DFT results

Calculations on Be₂Cu₂Ni in No. 139 with r²SCAN yield a volume of 10 Å^3/atom.

Calculations on the (101̄3) facet of GaCo₃Ta₂ in No. 194 with r²SCAN yield a surface energy per unit area of 2.6 J/m^2.

With the study of doping limits (r²SCAN+rVV10, against HSE06's band edges), we obtain for ordered SnSe₀.₅S₀.₅ in No. 160 an EF − EV at the p-type doping limit of -0.68 eV and an n-type doping limit below the conduction band minimum of 0.37 eV.

With r²SCAN+U, we obtain for manganese gallate in No. 91 a calculated Eg^dir of 1.35 eV and a calculated energy gap including spin-orbit interaction of 1.29 eV.

With r²SCAN, we obtain for a neutral Br vacancy in Li5Te2Br in Imm2 a ΔM_tot per vacancy of 1 Bohr magnetons.

With r²SCAN+rVV10, we obtain for the (101̄2) facet of tin(II) chloride in No. 164 (remark: perhaps lowered by a distortion) a surface energy per unit area of 0.1 J/m^2.

With r²SCAN, we obtain for the (101̄0) facet of Mo₆MgO₁₂ in No. 148 (remark: may be polar) a surface energy per unit area of 1.1 J/m^2.

With derived from a search for surface states (r²SCAN+rVV10), we obtain for CaAg2Sn2Cl8 in Pnn2 a surface-to-bulk band gap ratio (semilocal DFT) of 100 %.